In_Sb in hexagonal Sc6Sb2P (space group No. 189) (16.7% In-doped) was studied in r2SCAN+D3(BJ)-ATM, where its average DOS within approximately ±0.4 eV of the Fermi level equals 1.080 states/eV per atom. Within AM05, monoclinic HfTi3Mo4C8 (space group No. 10) is found to have an average DOS within approximately ±0.4 eV of the Fermi level of 0.345 states/eV per atom.